According to r²SCAN+D3(BJ)-ATM, a neutral Sb vacancy (next to 1 Al and 3 Ga) in Ga4Al2P3Sb3 [Pm] (24-atom cell) (remark: doubtful) has a net spin moment of the cell of 0.481 μB and a largest spin moment on one atom of 0.062 μB.

At the AM05 level, the (010) face of TaCo intermetallic [Cmcm] (slab thickness = 12.4 Å) (remark: doubtful: it includes the strain energy of another functional's geometry) shows a surface energy of 3.20 J/m2.

According to MACE-MPA-0 (machine-learned potential), the (11-20) surface of PtCuAl [P-3m1] (6.4 Å film) has a surface energy of 1.17 J/m2.

At the r²SCAN level, a (101)-oriented U2N2Te surface [I4/mmm] (slab thickness = 11.0 Å) shows a density of states within about 0.2 eV of the Fermi level of 0.470 states/eV per atom, a spin polarisation near the Fermi level of 100 % and a largest spin moment on one atom of 2.044 μB.

According to r²SCAN+rVV10, Se substituting for Mo in MoO3-II [P21/m] (12.5% Se) has a lattice constant a of 3.972 Å, a lattice constant b of 3.586 Å, a mean distance from the doped site to its 4 nearest neighbours of 1.696 Å and a change in volume per atom of 1.182 %.

According to GGA-PBEsol, a (100) film of Ba2TaAs3 (barium tantalum arsenide) (about 13 Å thick, orientation given in the ordered crystal's axes, with phosphorus in place of the outermost arsenic) has a computed band gap of 0.00 eV.

At the HSE level, IrNi5 intermetallic [C2/m] (remark: doubtful: it includes the strain energy of another functional's geometry) shows a formation energy of -0.04 eV/atom.

At the mBEEF level, a (11-20)-oriented CsICl6 surface [R-3m] (slab thickness = 15.0 Å) shows a computed smallest direct gap of 2.681 eV.

At the HSE level, HfZr2Pd intermetallic [P4/mmm] shows a density of states within about 0.4 eV of the Fermi level of 0.790 states/eV per atom.

At the r²SCAN level, MoCuAl2 intermetallic [P4/mmm] shows a formation energy of -0.26 eV/atom.

At the HISS level, the (100) face of La4SnSe3 (lanthanum tin selenide) [I4/mmm] (slab thickness = 15.4 Å) shows a computed band gap of 0.00 eV.

At the PET-OMat-S (machine-learned potential) level, Mn9Si2Ge [P-3m1] shows a formation energy of -0.25 eV/atom.

At the AM05 level, Y2Sb (yttrium antimonide) [Pnma] shows a density of states within about 0.4 eV of the Fermi level of 1.185 states/eV per atom.

At the HSE level, Ba2Ca2Ag4Te3SF4 [I4mm] shows a volume of 22.3 Å³/atom.

According to r²SCAN, the (100) face of K3VO4 (potassium vanadium oxide) [I-42m] (slab thickness = 5.6 Å) has an ionization potential of 3.91 eV.

According to GGA-PBEsol, CaYS2 (calcium yttrium sulfide) [P63/mmc] has a density of states within about 0.2 eV of the Fermi level of 0.330 states/eV per atom, a shear modulus (Hill average) of 47.17 GPa, a Young's modulus (Hill average) of 117.8 GPa, an elastic constant C11 of 134.0 GPa, an elastic constant C12 of 45.25 GPa and an elastic constant C13 of 50.35 GPa.